Calculated properties

When Bi₄S₄I₃Cl (P3m1) is calculated with rVV10, the formation energy per atom is -0.68 eV atom⁻¹.

We ran r²SCAN on SrZn2GaGe (Fmm2) and found that its near-Fermi-level density of states (DOS, window half-width ≈ 0.4 eV) is 0.219 states/eV per atom.

We ran PBEsol on Mg₂LaTaO₆ (P2₁/c) and found that its theoretical band-gap energy is 4.05 eV.

We ran HSE06 on HfTaNi₄Si₄ (Cmmm) (pressurized to 15 GPa) and found that its theoretical band-gap energy is 0.00 eV.